Within RPBE//r²SCAN+rVV10, the etch step (*Ge)2(*GeCl)GeCl + Br2(g) → (*Ge)2GeBrCl + *GeBrCl (Br2 breaking the Ge-Ge dimer bond) on Ge(100)-(2×1), with one Cl on each dimer atom (1.28 nm² cell) (remark: not checked against measurements) is found to have a pre-reaction adsorption energy (negative = favorable) of 0.13 eV and an energy change on forming the product from the separated reactants of 0.51 eV.

a 180° domain wall on the (010) plane of Pca2_1 Zr$_{0.911}$Si$_{0.089}$O$_2$ (opposite tetragonal pattern on the two sides, polar layers in registry, local Pbca structure, one random alloy configuration, 168-site supercell) was studied in HSE06 on r²SCAN+rVV10 geometries (remark: not checked against measurements; a lower form on the path isn't counted), where its DW energy equals 57 mJ/m².